Computed values

B2NP in R3m, (11-20) surface, 5.8 Å film
functional: HSEsol
EA: 3.93 eV

InGa2As2Sb (11-20) in P3m1, No. 156, 8.4 Å film
functional: PBEsol
EA: 3.98 eV

ordered AlP0.2As0.8 (11-20) in R3m, No. 160, 8.0 Å film
functional: HSEsol
EA: 4.10 eV

CdSe, (110) thin film, about 9 Å thick
functional: HSE06@PBE
EA: 4.24 eV

tetragonal BiOCl in P4/nmm, No. 129, two-dimensional crystal, 2 layers
functional: PBE+D3(BJ)
EA: 4.78 eV

BeGeAs2 (11-20) in R3m, No. 160, 3.9 Å film
functional: PBEsol
EA: 4.36 eV

InS in P6_3/mmc, No. 194, two-dimensional crystal, 1 layer
functional: HSE06@PBE
EA: 4.25 eV

6R-PbI2 in R-3m, sheet, 4 layers
functional: r2SCAN+D3(BJ)
EA: 3.68 eV